Calculated properties

At the DD-PBE0 on HSE06 geometries level, Cd on the Sn site (Cd(Sn)) in rutile stannic oxide in P4_2/mnm (charge 0, spin 1, about D2h symmetry) shows a sum of Cd atomic spin populations of 0.24 electrons, a sum of O atomic spin populations of 1.79 electrons and a sum of Sn atomic spin populations of -0.03 electrons.
At the DD-PBE0 on HSE06 geometries level, Cd on the Ga site (Cd(Ga)) in beta-gallium(III) oxide in C2/m (charge 0, spin 1/2, on the Ga site with 6 O at a mean 2.00 Å, about C1 symmetry) shows a sum of Cd atomic spin populations of 0.10 electrons, a sum of Ga atomic spin populations of -0.02 electrons and a sum of O atomic spin populations of 0.92 electrons.